Crystal, Space group, Case, Functional, Remark, Result
amorphous In-Ga-Zn oxide (In:Ga:Zn = 3:2:1), -, "O atom (bonded to 1 In and 2 Ga; 3.90 Å from the defect) at interstitial H (charge +1; as a hydroxyl; nearest metals In at 2.6 Å, In at 2.7 Å, In at 2.7 Å, Ga at 2.8 Å and In at 3.0 Å)", HSE06 on r2SCAN geometries, such values missed their lab check; a learned potential made the glass, electric quadrupole coupling constant C_Q of the O-17 nucleus 5.75 MHz
MgO, Fm-3m, "Li on Mg's site next to a vacancy of Mg, charge -1, spin 1, about C2v symmetry, nucleus: O with 4 Mg at 2.10 to 2.20 Å and 1 Li at 2.22 Å, with the most spin, mean of 2 alike", r2SCAN on HSE06 geometries, -, oxygen-17 quadrupole coupling constant (QCC) -12.9 MHz; atomic spin population (Voronoi partitioning) 0.691 electrons
InGaZnO₄ glass, -, "reaction Zn-O + H2 → Zn-H + H-O of one molecule with one Zn-O bond, for cleavage of an individual 1.97 Å Zn–O bond chosen for a low-lying transition state, target Zn bearing 4 O, departing O shared by 2 Zn and 2 In at 84°, 113° and 166° to that bond", r2SCAN+rVV10, not checked against measurements; a learned potential made the glass; the search is unsure in glasses with a metal, energy of the molecular precursor state relative to the gas-phase molecule plus the empty glass 0.15 eV
B replacing Si near the interface of a SiO₂ overlayer on Si₃N₄, -, "0.8 Å from interface 2 in a-SiO₂, coordinated by 1 N and 3 O", HSE06, one site in one model; one charge is only metastable; this method missed its lab check; includes rebonding, ΔQ (+1/0) 11.7 amu^½ Å
bixbyite Y₂O₃, -, "N_O–V_Y pair, charge +2, C1 symmetry, atom: the defect's N, with 2 O and 2 Y as neighbours", r2SCAN, -, on-site IFC along the stiffest principal axis (rest of the lattice fixed) 52.7 eV/Å²; self-force constant along the middle principal axis with the rest of the lattice frozen 49.6 eV/Å²; smallest eigenvalue of the on-site force-constant matrix with all other atoms held fixed 2.02 eV/Å²
hydroxylated α-cristobalite SiO₂(101) with 4.9 single silanols per nm², -, "reaction O-Sc(C5H5)2* + O3 → O-Sc(C5H5)(C5H5O3)* (oxidant's insertion; following O-H* + ScCp3 → O-Sc(C5H5)2* + CpH; the grafted Sc is bonded to one O and one OH of the surface), cell cross-section 1.63 nm² parallel to the surface", transition-state theory on r2SCAN+rVV10, not checked against measurements; one determinant describes ozone poorly, "log10 of the number of barrier crossings per second per free site from the gas at 1 Torr, 300 °C 4.3; log10 of the number of barrier crossings per second per free site from the gas at 1 Torr, 400 °C 3.8; log10 of the rate coefficient in s⁻¹ for crossing the barrier out of the adsorbed state at 100 °C 9.1; log10 of the rate coefficient in s⁻¹ for crossing the barrier out of the adsorbed state at 200 °C 9.7; log10 of the rate coefficient in s⁻¹ for crossing the barrier out of the adsorbed state at 300 °C 10.1; log10 of the rate coefficient in s⁻¹ for crossing the barrier out of the adsorbed state at 400 °C 10.3"
"SiH₄* → SiH₃* + H* on NiSi(111) (Ni/Si-terminated) with 1.9 nm⁻² of preadsorbed N,N'-dimethylacetamidinate", -, "1.54 nm² cell, Me-amd: N,N'-dimethylacetamidinate", rev-vdW-DF2, the search may have missed a lower arrangement of the layer, d(Si–H) at the transition state for the bond being cleaved 2.05 angstrom; TS imaginary mode frequency with a frozen slab (absolute value) 480 cm-1; net Bader charge on the adsorbate in the activated complex -0.14 e; zero-point vibrational energy correction to the forward reaction barrier -0.04 eV
4H-SiC, -, "As_Si–F_C pair, 4H crystal, complex on hexagonal (h) silicon and cubic (k) carbon sites, Q = +1, electron spin 1/2, roughly C1 geometry", DD-PBE0 on HSE06 geometries, -, summed spin population Σρ(As) 0.07 electrons; summed spin population Σρ(C) 0.24 electrons; summed spin population Σρ(F) 0.07 electrons; summed spin population Σρ(Si) 0.62 electrons
MgZn7Se8, F-43m, "Pt on Mg's site, an ordered alloy", DD-RSH-CAM, -, "shortest Pt–Se bond length, q = -2 2.38 angstrom; off-centre displacement of the Pt atom at charge -2 1.05 angstrom"
wurtzite GaN, #186, "Cd_Ga–V_Ga pair, N↑ − N↓ equivalent to 0 μB at q = 0 and 1 μB at q = -1, higher-lying local minimum at q = -1", HISS + one-dimensional multiphonon theory with HSE06 coupling, "the same atoms are lower as another defect; a lower electronic state was found; depends on where the coupling is taken; such values missed their lab check badly, and real capture can be far faster", "direct multiphonon electron capture cross-section at room temperature, charge state 0 1.9e-17 cm²"
"F-covered Ru(101̄0) at a coverage of 1.1 F atoms/nm², starting from the clean surface", -, "reaction F(g) → F(surface), simulation cell with a 0.92 nm² cross-section parallel to the surface", RPBE//r2SCAN+rVV10, r2SCAN+rVV10 missed its lab check; r2SCAN+rVV10's magnetism here may be an artefact, "coverage-averaged reaction energy, 0 → this coverage -4.05 eV"
baddeleyite (ZrO₂), -, "Cl_O–Ge_Zr pair, charge state 0, total spin 1/2, O site with CN = 3 (avg. O–Zr 2.09 Å), point group ≈ C1", r2SCAN on HSE06 geometries, this charge is never the stable one, summed spin population Σρ(Cl) 0.09 electrons; summed spin population Σρ(Ge) 0.43 electrons; summed spin population Σρ(O) 0.39 electrons; summed spin population Σρ(Zr) 0.09 electrons